Hf4CN (010) in Cmmm, orthorhombic, 7.6 Å film
functional: DFT-PBE
DOS within ~0.2 eV of EF: 0.834 states/eV per atom

Ti2AuCu (110) in P4mm, tetragonal, 4.5 Å film
functional: DFT-PBE
DOS within ~0.2 eV of EF: 1.178 states/eV per atom

CdSiAs2 in R3m, (11-20) surface, 6.1 Å film
functional: DFT-PBEsol
DOS within ~0.2 eV of EF: 0.578 states/eV per atom

Fe, film with its surfaces parallel to the (001) planes, about 10 Å thick, with Mn for the outermost Fe
functional: DFT-PBE
DOS within ~0.2 eV of EF: 1.050 states/eV per atom
spin polarisation in the vicinity of the Fermi level: 43.69 %
largest local spin magnetic moment μ_spin: 3.431 μB

Ag2CuSn (100) in Pmn2_1, orthorhombic, 9.5 Å film
functional: DFT-PBEsol
DOS within ~0.2 eV of EF: 0.245 states/eV per atom

Sn2Ge2C in Cm
functional: DFT-r2SCAN
remark: doubtful
DOS within ~0.2 eV of EF: 0.071 states/eV per atom

ordered W0.5Mo0.5 in Cmmm, orthorhombic
functional: DFT-PBE
DOS within ~0.2 eV of EF: 0.571 states/eV per atom

ordered Hf0.5Ti0.5CuGe (100) in I4mm, tetragonal, 5.5 Å film
functional: DFT-PBEsol
DOS within ~0.2 eV of EF: 0.857 states/eV per atom